[WC] Au3Sn2Bi(010) (P2_1/m), 6.3 Å thick film (remark: doubtful: it includes the strain energy of another functional's geometry): surface energy = 0.84 J/m^2
[optPBE-vdW] LaRhNiSnAs (P4/nmm), (101) surface, 11.9 Å film (remark: doubtful: it includes the strain energy of another functional's geometry): surface energy = 1.04 J/m^2